DFT results

We ran r2SCAN+D3(BJ) on Va_Se (q = 0) (site 4 of 4) in SnPt₂S₂Se₄ (space group P3m1, #156) (36-atom supercell, elemental reference states) and found that its formation energy E_f is 2.1 eV.

We ran LDA on the (100) facet of HfTiCu₃ intermetallic (space group P4/nmm, #129) (4.8 Å thick) and found that its electronic density of states near the Fermi level (within about 0.2 eV) is 0.997 states/eV per atom.

When the barium molybdenum telluride BaMo₆Te₈ (space group R3̄, #148) is calculated with MS-PBEl (remark: doubtful: the average over energy may be far from the value at the Fermi level itself, and can even change the other way), the electronic density of states near the Fermi level (within about 0.4 eV) is 0.323 states/eV per atom.

We ran PET-OMAD-S+D3(BJ) (machine-learned potential) on Mg2Hg3Te3SSe (space group C2221) and found that its frequency of the highest optical mode at Γ in the computed cell is 297.4 cm^-1 and its excess enthalpy over a mechanical mixture of I4̄m2 Mg₂Hg₃S₄Se and I4̄m2 Mg₂Hg₃Te₄Se is 35.23 meV/atom.

We ran HISS on the (010) facet of PbSnSSe (space group Cm, #8) (8.5 Å thick) and found that its E_vac − E_VBM is 5.7 eV.

We ran PET-OMat-S (machine-learned potential) on a neutral In vacancy (site 1 of 7) in In7N6As (space group P1) (28-atom cell, from the pure elements) and found that its formation energy E_f is 1.2 eV.

When the (11-20) surface of RhTeS2 (space group R-3m) (5.3 Å film) is calculated with GAM, the electronic density of states near the Fermi level (within about 0.2 eV) is 0.616 states/eV per atom.

When Fe₂Ir intermetallic (space group C2/m, #12) is calculated with LDA (remark: doubtful: it includes the strain energy of another functional's geometry), the ΔE_f is 0.1 eV/atom.

When the (010) facet of rubidium antimonide RbSb (space group P2₁/c, #14) (17.9 Å thick) is calculated with HSE06, the vacuum work function is 3.0 eV.

We ran PBEsol on the (010) surface of Rb2CdSbH (space group P21/m) (9.4 Å film) and found that its electron affinity (EA) is 1.9 eV.

When a sheet of TiSn₃S₇Se (space group Pm, #6) (layer count 1) is calculated with rev-vdW-DF2, the electron affinity (EA) is 6.1 eV.

When Mo_V in nickel vanadium oxide NiVO₄ (space group Imma, #74) (1 in every 6 substituted) is calculated with PBEsol (remark: doubtful: the moment doesn't fit the electron count, so bands are partly filled on this k-mesh), the electronic density of states near the Fermi level (within about 0.4 eV) is 0.449 states/eV per atom, the degree of spin polarisation around E_F is 7.80 %, the net spin magnetisation per cell is 3.277 μB and the maximum atom-resolved spin moment is 0.770 μB.

We ran r2SCAN on the (001) facet of Pt₂Ag₅ intermetallic (space group C2/m, #12) (12.4 Å thick) and found that its vacuum work function is 4.1 eV.

We ran MACE-MPA-0 (machine-learned potential) on Va_La (q = 0) (next to 4 La and 12 Ni) in La₃ScNi₈ intermetallic (space group Cm, #8) (36-atom supercell, elemental reference states) and found that its formation energy E_f is -0.1 eV.

We ran r2SCAN on the (110) facet of YScPt₂ intermetallic (space group Fm3̄m, #225) (4.8 Å thick) and found that its surface energy σ is 1.1 J/m².

We ran r2SCAN on Sn substituting for Zn (6-fold site) in Y2AuZn5 (space group P21/m) (1 in 20) and found that its substitution energy E_sub is -0.1 eV.